First-principles data

α-Al<sub>2</sub>O<sub>3</sub> with a hydroxylated (0001) facet carrying terminal OH at 5.1 nm⁻² and bridged OH at 5.1 nm⁻², Cl atom (in BCl2; bonded to B; one of 2 alike) of reacted BCl3 (split into BCl2 (on O) and Cl (on Al)), coverage 0.73 per nm² by r2SCAN ΔSCF on r2SCAN+rVV10 geometries (remark: its lab check passed, but had no case like this; other products may be lower) => BE(Cl 2p3/2) relative to E<sub>vac</sub> of the surface prior to adsorption (single-line experimental calibration) 204.86 eV
Ni<sub>2</sub>Al<sub>3</sub> (P-3m1, #164), self-supporting film (orientation (11-20), thickness 0.4 nm), 2 atomic layers by DFT (r2SCAN) (remark: this method missed its lab check on elements' work functions) => work function 4.70 eV
zincblende zinc(II) sulfide, Ar in an interstitial position (Ar<sub>i</sub>) by hybrid DFT (HSE06) (remark: the carriers may be the host's own; a lower state may be missing; the host's gap may be too narrow; this method missed its lab check) => E(2+/0) - E<sub>VBM</sub> 1.15 eV, E<sub>CBM</sub> - E(2+/0) 2.23 eV
reaction Mo((CH3)3CN)2(N(CH3)2)2* → Mo((CH3)3CN)2(N(CH3)2)* + N(CH3)2* on Mo(321) precovered with 3.0 N(CH3)2 per nm², 1.67 nm² cell by harmonic transition-state theory on RPBE//rev-vdW-DF2 (remark: the program warned about an electronic state; an adsorbed state may be short-lived; may be too fast, as any rise to the separated fragments isn't counted; the reactant is unbound in this method, so this means little) => log₁₀ of the forward rate constant k<sub>f</sub> (s⁻¹) at 200 °C -59.2, log₁₀ of the forward rate constant k<sub>f</sub> (s⁻¹) at 300 °C -47.9, log₁₀ of the forward rate constant k<sub>f</sub> (s⁻¹) at 400 °C -39.9
NiAl(110)/SiO<sub>2</sub>(0001) coincidence interface (α-quartz, O-terminated), Ta on Al site, substituting on the most compressed Al site, one solute atom per 1.74 nm², matched at 15:8 surface cells, rotated by 30°, SiO2 strained by 2.9% and 0.8% by DFT (r2SCAN) (remark: not checked against measurements; an idealized interface, with no sites tried inside the SiO2; the partner has distorted) => solute segregation energy, referenced to a substitutional site in bulk NiAl (negative values favour segregation) -0.03 eV
amorphous oxide with a metal composition of In:Ga:Zn = 3:2:1, H atom (neighbours Zn at 1.53 Å (which has 3 O), Ga at 2.00 Å (3 O); nearest O at 2.44 and 2.62 Å) at an O vacancy holding two H (charge 0; as two H on metals; the missing O was bonded to 1 In, 1 Ga and 1 Zn; nearest metals Ga at 1.8 Å, Zn at 1.9 Å, In at 2.2 Å, Ga at 3.2 Å and Ga at 3.5 Å) by DFT (r2SCAN) (remark: such values missed their lab check, which had only other elements; a learned potential made the glass) => NQCC C_Q for ²H 0.079 MHz, EFG asymmetry parameter η 0.19
bare Ta(110) surface, ordered monolayer of the phosphonic acid C10H6F17O3P (R-PO(OH)2 → RPO3* + H2, R = 1H,1H,2H,2H-perfluorodecyl), 3.72 molecules per nm², 2 per cell by optB88-vdW on rev-vdW-DF2 geometries (remark: not checked against measurements) => monolayer formation energy per molecule from the uncoated substrate and the vapor (negative values favorable) -5.22 eV
an O vacancy with added H near the interface of amorphous HfO2 on amorphous Al2O3, 5.5 Å into the amorphous HfO2 from interface 1 by TASK (remark: one site in one model; the passivant doesn't stay bonded at the defect; includes a wider rearrangement of the stack; an unsure charge correction; the same calculation in HSE06 missed its lab check) => thermodynamic charge-state transition energy (+3/+1) measured from the valence band top of amorphous HfO<sub>2</sub> 2.63 eV
α-cristobalite SiO<sub>2</sub> (101) face, 4.9 single silanols per square nanometre, after adding 1.2 HF units per square nanometre, recoil ejection of H2O from the surface, kick along the outward normal to the group H2O as a whole, which has no covalent bonds to the surface and whose H lies 0.12 Å below the highest atom, 1.63 nm² cell at 0 K by r2SCAN molecular dynamics (remark: not checked against measurements; may be off, as the trajectory didn't conserve energy well) => estimated outward kinetic energy E<sub>k</sub> retained by H<sub>2</sub>O after ejection by a recoil of 0.8522 eV 0.02 eV
bare GaN(10-10), ordered monolayer of the carboxylic acid C13H23F3O2 (R-COOH → RCOO* + H*, R = 12,12,12-trifluorododecyl, H* on a surface anion), 2.43 molecules per nm², 2 per cell by rev-vdW-DF2 (remark: this kind of calculation missed its lab check) => film thickness from the topmost atom of the uncoated substrate to the topmost atom of the monolayer, ignoring hydrogen 9.9 Å
HfSiO4 (I41/amd), Y on Hf's site, charge 0, spin 1/2, about C1 symmetry, nucleus: O with 1 Si at 1.66 Å and 2 Hf at 2.20 to 2.28 Å, 2.31 Å from the atom with the most spin by hybrid DFT (HSE06) (remark: the defect's images may have set the spin's place) => isotropic ¹⁷O HFCC -50.1 MHz, ¹⁷O anisotropic hfi parameter (A∥ − a)/2 -55.0 MHz, ¹⁷O nuclear quadrupole coupling e²Qq/h 4.16 MHz, EFG asymmetry parameter η 0.89, ∫(ρ↑ − ρ↓) dV over the atom's Voronoi cell 0.330 electrons, net s-electron spin within the atom's projector augmented-wave sphere 0.008 electrons
3C-SiC (F-43m), Be on Si's site, charge -1, 1 unpaired electron by r2SCAN + T-matrix (remark: not checked against measurements; the defect's scattering is probably a little low; a charged defect's resonance can depend on the cell's size; leaves out scattering by the defect's spin or reorientation) => frequency of the lowest phonon-scattering resonance, sharp or broad, determined from scattering phase shifts 12 THz